Computed values

crystal & symmetry & system & theory & remark & result \\
\hline
Ti3Co3Ge2Si & P3, trigonal & - & vdW-DF-cx & doubtful: the average over energy may be far from the value at the Fermi level itself, and can even change the other way & electronic density of states near the Fermi level (within about 0.4 eV) 0.741 states/eV per atom \\
YRu3B2 & P6/mmm & Lu substituting for Y, 16.7% Lu & r2SCAN & - & electronic density of states near the Fermi level (within about 0.4 eV) 0.627 states/eV per atom \\
SnSi5Ge5C & Pm, monoclinic & Al incorporated on the Si sublattice (site 1 of 5), 1 of 10 replaced & PBE & - & electronic density of states near the Fermi level (within about 0.4 eV) 0.111 states/eV per atom \\
manganese boride (MnB2) & P6/mmm, hexagonal & Zr incorporated on the Mn sublattice, 1 of 8 replaced & LAK & - & electronic density of states near the Fermi level (within about 0.4 eV) 0.175 states/eV per atom; spin polarisation near the Fermi level -28.10 %; total magnetic moment per cell 2.686 Bohr magnetons; largest atomic spin magnetic moment 3.218 Bohr magnetons \\
WReS3Te & P21/m & Se substituting for S (site 3 of 3), 1 in 12 & rVV10 & - & electronic density of states near the Fermi level (within about 0.4 eV) 0.406 states/eV per atom \\
B2 CoAl & Pm-3m, cubic & neutral Co on the Al site, 32-atom host supercell & PBEsol & - & electronic density of states near the Fermi level (within about 0.4 eV) 0.617 states/eV per atom; spin polarisation near the Fermi level -13.43 %; total magnetic moment per cell 2.983 Bohr magnetons; largest atomic spin magnetic moment 1.531 Bohr magnetons \\
Pb3CdSn2TeSe5 & Cmmm, orthorhombic & - & PBEsol & - & electronic density of states near the Fermi level (within about 0.4 eV) 0.091 states/eV per atom \\
TeSe3 & Im-3m, cubic & - & PBEsol & - & electronic density of states near the Fermi level (within about 0.4 eV) 0.507 states/eV per atom \\